DFT results

formula	symmetry	functional	result
orthorhombic PdSr2As3	Fmmm, #69	r2SCAN+rVV10	DOS at the Fermi level 0.41 per eV per atom
orthorhombic GaCu2Ca2	Immm, #71	r²SCAN	optical absorption per unit volume of a small spherical particle in water between 400 and 700 nm 34 μm²/μm³; optical absorption per unit volume of a small spherical particle in water between 700 and 1350 nm 5.0 μm²/μm³